First-principles data

crystal	space group	functional	remark	net magnetization [μ_B/atom]
magnesium orthovanadate	#64	HSE	-	0.00
Li<sub>3</sub>FeCr<sub>2</sub>O<sub>6</sub>	#12	r2SCAN+U	-	0.00
Y<sub>6</sub>CrGe<sub>2</sub>S<sub>14</sub>	#1	r2SCAN+rVV10	the magnetic order is undecided	0.17
FeCoGa<sub>4</sub>	#139	r²SCAN	-	0.09